| Formula | Symmetry | Method | Calculated widest band gap in the vicinity of the Fermi level [eV] | Calculated occupied-unoccupied gap [eV] |
|---|---|---|---|---|
| BaSr2Hf3O9 | P4/mmm, #123 | hybrid DFT (HSE06) | 5.255 | 5.255 |